DFT results

formula	space group	method	result
Ti2NbIr intermetallic	P42/mmc	r²SCAN	magnitude of e²qQ/h at the Nb site 117 MHz; highest nuclear quadrupole resonance frequency of niobium 19.5 MHz
La2PtAl6	P-3m1	r²SCAN	magnitude of e²qQ/h at the Al site 6.59 MHz; highest nuclear quadrupole resonance frequency of aluminum 1.89 MHz
Hf2PdZnGe2 (hafnium palladium zinc germanide)	Pmc21	r²SCAN	magnitude of e²qQ/h at the Zn site 3.61 MHz; highest nuclear quadrupole resonance frequency of zinc 0.988 MHz
FeRhPd2	Pmmn	r²SCAN	magnitude of e²qQ/h at the Pd site 23.6 MHz; highest nuclear quadrupole resonance frequency of palladium 7.08 MHz
TlPb2InCl8 (thallium lead indium chloride)	P2/m	r²SCAN+rVV10	magnitude of e²qQ/h at the In site 43.3 MHz; highest nuclear quadrupole resonance frequency of indium 7.21 MHz
Pd8In2Ga intermetallic	Immm	r²SCAN	magnitude of e²qQ/h at the Ga site 23.8 MHz; highest nuclear quadrupole resonance frequency of gallium 12.2 MHz
CuZn2IrO6	P21/c	r²SCAN+U	magnitude of e²qQ/h at the Zn site 11.6 MHz; highest nuclear quadrupole resonance frequency of zinc 3.12 MHz
Na3CrTi2S6 (sodium chromium titanium sulfide)	C2/m	r²SCAN	magnitude of e²qQ/h at the Ti site 6.40 MHz; highest nuclear quadrupole resonance frequency of titanium 1.36 MHz
Mg3NiIn3Ge2 (magnesium nickel indium germanide)	P-62m	r²SCAN	magnitude of e²qQ/h at the Ni site 10.6 MHz; highest nuclear quadrupole resonance frequency of nickel 5.32 MHz; Vzz(In) -6.23 ×10²¹ V/m²; indium electric field gradient (EFG) asymmetry parameter 0.79; magnitude of e²qQ/h at the In site 116 MHz; highest nuclear quadrupole resonance frequency of indium 18.4 MHz
La6ScTe8	R-3	r²SCAN+rVV10	magnitude of e²qQ/h at the Sc site 8.12 MHz; highest nuclear quadrupole resonance frequency of scandium 1.74 MHz
zinc aluminum selenide	I-42m	r²SCAN	magnitude of e²qQ/h at the Al site 0.748 MHz; highest nuclear quadrupole resonance frequency of aluminum 0.224 MHz; Vzz(Se) -16.9 ×10²¹ V/m²; selenium electric field gradient (EFG) asymmetry parameter 0.30
Al1 B1 C1	P-6m2	r²SCAN	magnitude of e²qQ/h at the B site 3.35 MHz; highest nuclear quadrupole resonance frequency of boron 1.67 MHz; Vzz(C) 2.81 ×10²¹ V/m²; carbon electric field gradient (EFG) asymmetry parameter 0.00
ScCo4Ga3 intermetallic	P4/mmm	r²SCAN	magnitude of e²qQ/h at the Co site 7.40 MHz; highest nuclear quadrupole resonance frequency of cobalt 1.43 MHz
La2Pd3AlSn4 intermetallic	P-4m2	r²SCAN	magnitude of e²qQ/h at the Al site 4.95 MHz; highest nuclear quadrupole resonance frequency of aluminum 1.49 MHz
LaPdAuSn intermetallic	P-3m1	r²SCAN	magnitude of e²qQ/h at the Pd site 82.4 MHz; highest nuclear quadrupole resonance frequency of palladium 24.7 MHz
MgHfF6 (magnesium hafnium fluoride)	R-3	r²SCAN	magnitude of e²qQ/h at the Hf site 27.5 MHz; highest nuclear quadrupole resonance frequency of hafnium 5.90 MHz; Vzz(F) 5.79 ×10²¹ V/m²; fluorine electric field gradient (EFG) asymmetry parameter 0.05